At the r²SCAN on r²SCAN+rVV10 geometries level, a surface Pt atom (bonded to 9 Pt, and to O of the adsorbate; level with the adsorbate-free surface's top heavy atom) beside intact adsorbed acetylacetone (enol) on uncovered (111) face of platinum (surface concentration Γ = 0.94 nm⁻²) shows a Bader charge of Pt (ground state) of 0.18 e and a Bader charge of Pt (with the core hole, counting its charge) of 0.19 e.